Simulation summary

crystal, case, functional, remark, "activation energy along the proposed path, from separately adsorbed reactants [eV]"
reaction TaH3Cp2* + H* → TaH2Cp2* + H2* on N-terminated ε-TaN(10-11), -, r2SCAN+rVV10//rev-vdW-DF2, "the same calculation in rev-vdW-DF2 missed its lab check; an adsorbate's ring lies on the surface, and has nearly left its metal; the barrier may be far too high, as the path may not begin at the reactant's lowest pose; no saddle, and the path may rise further; a reactant or product has no intact minimum", 3.20
step MoBr4* + H* → MoBr3* + HBr* on Mo(110) with a preadsorbed H coverage of 10.7 nm⁻², surface cell area 1.12 nm², r2SCAN+rVV10//rev-vdW-DF2, "the same calculation in rev-vdW-DF2 missed its lab check on clean surfaces' barriers; it may split as it lands; the barrier may be too high, as the path starts above the reactants' lowest state; no saddle, and the path may rise further", 3.54